Computed values

| Compound | Space group | Case | Functional | Remark | Result |
|---|---|---|---|---|---|
| tetragonal tin dioxide | #137 | neutral F interstitial, supercell size: 24 atoms | r2SCAN meta-GGA | - | total magnetization of the cell 1 Bohr magnetons; largest atomic spin magnetic moment 0.147 Bohr magnetons |
| tetragonal Zr2TiSiO8 | #119 | Bi substituting for Ti, site fraction 1/4 | DFT (PBE) | - | total magnetization of the cell 0.999 Bohr magnetons; largest atomic spin magnetic moment 0.265 Bohr magnetons |
| triclinic SnGeSi2O8 | #1 | Al substituting for Si (site 2 of 2), site fraction 1/4 | mBJ | - | total magnetization of the cell 1 Bohr magnetons; largest atomic spin magnetic moment 0.754 Bohr magnetons |
| defect chalcopyrite cadmium gallium selenide | - | Ag substituting for Cd, site fraction 1/5 | DFT (PBEsol) | doubtful | total magnetization of the cell 0.168 Bohr magnetons; largest atomic spin magnetic moment 0.024 Bohr magnetons |
| SbAsO4 | - | Cl substituting for O (site 3 of 3) in a sheet, site fraction 1/16 | r2SCAN meta-GGA | - | total magnetization of the cell 1 Bohr magnetons; largest atomic spin magnetic moment 0.262 Bohr magnetons |
| trigonal MgHgZn2S4 | #156 | N substituting for S (next to 1 Hg and 3 Zn), 6.25% N doping | HSE06 hybrid DFT | doubtful | total magnetization of the cell 0.000 Bohr magnetons; largest atomic spin magnetic moment 0.000 Bohr magnetons |
| lonsdaleite (C) | P63/mmc | neutral C vacancy, 72-atom cell | r2SCAN+rVV10 | doubtful | total magnetization of the cell 2 Bohr magnetons |
| rhombohedral Hf2IrAgSn2 | #160 | Nb substituting for Hf (4-fold site), site fraction 1/8 | DFT-LDA | doubtful | total magnetization of the cell 0.317 Bohr magnetons; largest atomic spin magnetic moment 0.150 Bohr magnetons |
| cubic MnRh2O4 | #227 | neutral Rh vacancy defect, supercell size: 28 atoms | DFT (PBE) | doubtful | total magnetization of the cell 0.015 Bohr magnetons; largest atomic spin magnetic moment 4.425 Bohr magnetons |
| orthorhombic Si2CN4 | #41 | neutral Si vacancy defect, supercell size: 28 atoms | DFT (PBE) | - | total magnetization of the cell 4 Bohr magnetons; largest atomic spin magnetic moment 0.300 Bohr magnetons |
| hexagonal H4NF | #186 | O substituting for F, 25% O doping | PBE+D3 | - | total magnetization of the cell 1 Bohr magnetons; largest atomic spin magnetic moment 0.452 Bohr magnetons |
| monoclinic ordered Ga0.5Al1.5O3 | #8 | P substituting for O (site 1 of 6), site fraction 1/18 | DFT-LDA | - | total magnetization of the cell 1 Bohr magnetons; largest atomic spin magnetic moment 0.602 Bohr magnetons |
| rutile magnesium fluoride | - | O substituting for F, site fraction 1/16 | r2SCAN meta-GGA | - | total magnetization of the cell 1 Bohr magnetons; largest atomic spin magnetic moment 0.804 Bohr magnetons |
| triclinic ordered Si0.5Ge0.5 | #2 | Co substituting for Si (next to 1 Ge and 3 Si), site fraction 1/16 | DFT (PBEsol) | doubtful | total magnetization of the cell 0.221 Bohr magnetons; largest atomic spin magnetic moment 0.076 Bohr magnetons |
| β-silicon nitride | #176 | neutral Si vacancy defect, supercell size: 28 atoms | DFT-LDA | doubtful: the moment doesn't fit the electron count, so bands are partly filled on this k-mesh | total magnetization of the cell 3.446 Bohr magnetons; largest atomic spin magnetic moment 0.342 Bohr magnetons |
| scheelite-type zirconium silicate | - | neutral Zr vacancy defect, supercell size: 24 atoms | DFT (PBE) | - | total magnetization of the cell 3.999 Bohr magnetons; largest atomic spin magnetic moment 0.465 Bohr magnetons |
| MgZn3O4 | R-3m | N substituting for O (next to 6 Zn), 1 in 16 | r2SCAN meta-GGA | doubtful | total magnetization of the cell 1 Bohr magnetons; largest atomic spin magnetic moment 0.438 Bohr magnetons |
| trigonal MoWSSe3 | #156 | neutral W vacancy defect, supercell size: 24 atoms | HSEsol | doubtful | total magnetization of the cell 0.007 Bohr magnetons |
| tetragonal Ag2CdO4 | #141 | neutral H interstitial, supercell size: 28 atoms | PBEsol+D3(BJ) | doubtful: the moment doesn't fit the electron count, so bands are partly filled on this k-mesh | total magnetization of the cell 0.532 Bohr magnetons; largest atomic spin magnetic moment 0.065 Bohr magnetons |
| YScSiO5 | C2 | Cl substituting for O (site 3 of 10), 1 in 20 | r2SCAN meta-GGA | - | total magnetization of the cell 1 Bohr magnetons; largest atomic spin magnetic moment 0.275 Bohr magnetons |
| rhombohedral Na4HgP2 | #166 | Si substituting for P, site fraction 1/8 | DFT (PBEsol) | doubtful: the moment doesn't fit the electron count, so bands are partly filled on this k-mesh | total magnetization of the cell 0.778 Bohr magnetons; largest atomic spin magnetic moment 0.133 Bohr magnetons |
| ordered In0.5Ga0.5O | - | Cd substituting for In in a sheet, 11.1% Cd doping | DFT (PBEsol) | doubtful | total magnetization of the cell 0.500 Bohr magnetons; largest atomic spin magnetic moment 0.092 Bohr magnetons |
| monoclinic Sc4InAlN6 | #8 | neutral Sc vacancy defect (site 1 of 4), supercell size: 36 atoms | DFT (PBE) | doubtful: the moment doesn't fit the electron count, so bands are partly filled on this k-mesh | total magnetization of the cell 1.891 Bohr magnetons; largest atomic spin magnetic moment 0.294 Bohr magnetons |
| trigonal Mg2VBr6 | #162 | Se substituting for Br, 5.56% Se doping | DFT (PBEsol) | - | total magnetization of the cell 8 Bohr magnetons; largest atomic spin magnetic moment 2.564 Bohr magnetons |
| orthorhombic BaThBr6 | #51 | neutral Cu interstitial, supercell size: 32 atoms | rVV10 | - | total magnetization of the cell 1 Bohr magnetons; largest atomic spin magnetic moment 0.202 Bohr magnetons |
| trigonal ordered CdSe0.5Te0.5 | #156 | neutral Cd vacancy defect (site 2 of 6), supercell size: 36 atoms | DFT (PBEsol) | doubtful | total magnetization of the cell 0.207 Bohr magnetons; largest atomic spin magnetic moment 0.056 Bohr magnetons |
| Pb2SSe | P4/nmm | Sb substituting for S, 1 in 8 | r2SCAN meta-GGA | doubtful | total magnetization of the cell 0.278 Bohr magnetons; largest atomic spin magnetic moment 0.058 Bohr magnetons |
| trigonal WMo3S4Se4 | #156 | P substituting for Se (site 4 of 4), 25% P doping | DFT-LDA | doubtful | total magnetization of the cell 0.000 Bohr magnetons; largest atomic spin magnetic moment 0.000 Bohr magnetons |
| bismuth selenide | - | Sb substituting for Se (3-fold site) in a sheet, 4.76% Sb doping | DFT (PBEsol) | doubtful | total magnetization of the cell 0.481 Bohr magnetons; largest atomic spin magnetic moment 0.048 Bohr magnetons |
| InAl3P4 | I-42m | neutral Al vacancy (site 2 of 2), 32-atom cell | DFT (PBEsol) | doubtful: the moment doesn't fit the electron count, so bands are partly filled on this k-mesh | total magnetization of the cell 0.708 Bohr magnetons; largest atomic spin magnetic moment 0.057 Bohr magnetons |
| trigonal Al4TeSe2S | #156 | Sn substituting for Al (site 4 of 4), (0001) biaxial strain ε_∥ = +0.75% (ordered-cell indexing), 6.25% Sn | DFT-LDA | doubtful | total magnetization of the cell 0.000 Bohr magnetons; largest atomic spin magnetic moment 0.000 Bohr magnetons |
| GeTiO3 | - | Sb substituting for Ge in a sheet, 25% Sb doping | DFT (PBEsol) | - | total magnetization of the cell 1 Bohr magnetons; largest atomic spin magnetic moment 0.259 Bohr magnetons |